{"compound": "Sb2S2Te", "space_group": "R3m", "method": "DFT-LDA", "calculated width of the largest electronic gap close to E_F [eV]": 0.722, "calculated highest occupied to lowest unoccupied eigenvalue gap [eV]": 0.722}
{"compound": "TiV₂MoO₁₀", "space_group": "P4, tetragonal", "system": "neutral vanadium vacancy, periodic cell with 28 atoms", "method": "HSE", "calculated width of the largest electronic gap close to E_F [eV]": 2.651, "calculated highest occupied to lowest unoccupied eigenvalue gap [eV]": 2.651, "net spin magnetisation per cell [μ_B]": 1}